ring-opening step cyclo[CCCCH(O)CH]* -> CCHCH(O)CC* on the Ru(10$\bar{1}$5) surface by RPBE//rev-vdW-DF2 => reaction barrier measured from the adsorbed reactant 0.77 eV
reaction cyclo[C(CH3)(O)CHCHCHCHCH]* → PhMe* + O* on Mo(110) by r2SCAN+rVV10//rev-vdW-DF2 (remark: the same calculation in rev-vdW-DF2 missed its lab check) => reaction barrier measured from the adsorbed reactant 0.14 eV